CsLuTe2 [R-3m] by PET-OMAD-S (machine-learned potential) → lowest optical-branch frequency at the BZ center (negative for an imaginary mode) 50.95 cm⁻¹
V4InC2Sb [P-6m2] by PBEsol → lowest optical-branch frequency at the BZ center (negative for an imaginary mode) 74.78 cm⁻¹
BaI4 [P-1] by PBEsol → lowest optical-branch frequency at the BZ center (negative for an imaginary mode) 24.90 cm⁻¹
Co8Al [I4/mmm] by PBEsol → lowest optical-branch frequency at the BZ center (negative for an imaginary mode) 169.3 cm⁻¹